DFT results

When wurtzite ZnO alloyed with Ca at 25% of the cation sites ((0001) film, -3% biaxial strain, one Zn₃₆Ca₁₂O₄₈ SQS) is calculated with PBEsol (remark: not checked against measurements), the electromechanical coupling kt² is 6.7 %.

We ran r2SCAN+rVV10//PBE0-D3(BJ) on the gas-phase reaction AlHI2 → AlI + HI (remark: the same calculation in ωB97M-V missed its lab check) and found that its reaction enthalpy at 298 K is 218.9 kJ/mol.

When AlMgSi [#62] ((101) surface orientation, in-plane transport direction orthogonal to [010], no grain boundaries, purely diffuse surface scattering) is calculated with r2SCAN + a Boltzmann size-effect model (remark: not checked against measurements; its bulk resistivity comes from a calculation that missed its lab check), the square-wire resistivity at 295 K (5 nm wide) is 73.5 μΩ cm, the square-wire resistivity at 295 K (10 nm wide) is 46.9 μΩ cm and the square-wire resistivity at 295 K (20 nm wide) is 33.3 μΩ cm.

When Cu self-diffusion along the coincidence interface of Cu(111) with Mo(110) (CSL-type match of 10:8 surface cells, in-plane rotation 5.3°, Mo strain 0.3% and -1.7%) is calculated with RPBE (remark: the same calculation in r2SCAN missed its lab check; an idealized interface), the migration barrier of the Cu vacancy (along [-101]) is 0.46 eV, the migration barrier of the Cu vacancy (along [1-21]) is 0.62 eV, the migration barrier of the Cu self-interstitial (along [-101]) is 0.37 eV and the migration barrier of the Cu self-interstitial (along [1-21]) is 0.60 eV.

We ran HSE06 on r2SCAN geometries on an H atom (neighbours Zn at 1.69 Å (which has 4 O), In at 2.04 Å (4 O); nearest O at 2.35 and 2.56 Å) at interstitial H (charge 0; as H on metal; nearest metals Zn at 1.7 Å, In at 2.0 Å, Zn at 3.1 Å, In at 3.2 Å and Ga at 3.3 Å) in amorphous In-Ga-Zn oxide (In:Ga:Zn = 2:1:2) (remark: a learned potential made the glass; the structure isn't a minimum in HSE06; this form is never the stable one in HSE06) and found that its net s spin on the atom (in its PAW sphere) is 0.168 electrons.

When an In atom (bonded to 6 O; 3.84 Å from the defect) at an O vacancy holding two H (charge 0; as two H on metals; the missing O was bonded to 2 In and 1 Ga; nearest metals In at 2.0 Å, Ga at 2.0 Å, In at 2.9 Å, Ga at 3.6 Å and Ga at 3.9 Å) in amorphous InGaZnO4 is calculated with LAK on r2SCAN geometries (remark: such values missed their lab check, which had only other elements; a learned potential made the glass; includes a lasting rearrangement of the glass), the quadrupole coupling C_Q of ¹¹⁵In is 277 MHz.

We ran HSE06 on Ru on Ga's site in zinc-blende GaP [F-43m] (net spin 0 μB at charge +1 and 1 μB at charge 0) and found that its transition level above valence band (+1/0) is 0.83 eV and its transition level below conduction band (+1/0) is 1.43 eV.

When Si-terminated CoSi₂(111): SiHOC(CH₃)(CHC(CH₃)(O))* -> SiOC(CH₃)(CHC(CH₃)(O))* + H* is calculated with rev-vdW-DF2 (remark: this method missed its lab check), the activation barrier from the adsorbed reactant is 1.04 eV.

When gaseous ZrF4(NMe3) (name: tetrafluoro(trimethylamine)zirconium) is calculated with binary-encounter-Bethe (BEB) theory on Hartree-Fock orbitals with an ωB97M-V threshold (remark: not checked against measurements; Hartree-Fock's electronic state may differ from DFT's), the total electron-impact ionization cross section at 12 eV is 0.121 Å², the total electron-impact ionization cross section at 15 eV is 0.428 Å², the total electron-impact ionization cross section at 20 eV is 2.72 Å², the total electron-impact ionization cross section at 30 eV is 7.99 Å², the total electron-impact ionization cross section at 50 eV is 13.4 Å² and the total electron-impact ionization cross section at 70 eV is 15.5 Å².

We ran HSE06-D3(BJ)//r2SCAN+rVV10 on the reaction [C4H7O2]* + Ru(tmm)(CO)3 → [C4H7O2]Ru(tmm)(CO)2* + CO (Ru(tmm)(CO)3 = tricarbonyl(trimethylenemethane)ruthenium) at a full inhibitor layer of butanoic acid (bound by nPrCOOH + OH* → C4H7O2* + H2O; 3.4 per nm²), less one molecule per cell, on amorphous SiO₂ with 4.1 OH per 100 Å² of surface (A = 1.45 nm² per cell) (remark: not checked against measurements; an unconfirmed saddle; one patch of a glass that a learned potential made; the slab has a lower form) and found that its transition-state energy (relative to the separated reactants) is 1.10 eV and its activation barrier (from the adsorbed state) is 1.72 eV.

We ran harmonic transition-state theory on r2SCAN+rVV10//rev-vdW-DF2 on the reaction Mo(Cp)* → Mo* + (Cp)* on Si-terminated tetragonal MoSi2(112) (remark: the same calculation in rev-vdW-DF2 missed its lab check on barriers; the surface itself rearranges; a much lower path may exist) and found that its log10 of the backward rate constant in s⁻¹ (300 °C, per site at unit coverages) is 8.1.

We ran HSE06 on r2SCAN geometries on a Zn atom (neighbours O at 1.84, 1.89 and 2.01 Å; nearest metal Zn at 2.82 Å; 2.4 Å from the defect) at an O vacancy (charge +1; the missing O was bonded to 1 In and 3 Zn; nearest metals In at 1.7 Å, Zn at 2.2 Å, Zn at 2.4 Å, Zn at 2.9 Å and Zn at 3.3 Å) in amorphous oxide of In and Zn in the atomic ratio 1:1 (remark: not checked against measurements; a learned potential made the glass; it may ionize in a larger cell; the isotropic part lacks core polarization; this form is never the stable one in HSE06) and found that its isotropic ⁶⁷Zn hyperfine coupling is 10.9 MHz, its principal ⁶⁷Zn hyperfine value (smallest in size) is 4.6 MHz, its principal ⁶⁷Zn hyperfine value (middle in size) is 8.9 MHz and its principal ⁶⁷Zn hyperfine value (largest in size) is 19.3 MHz.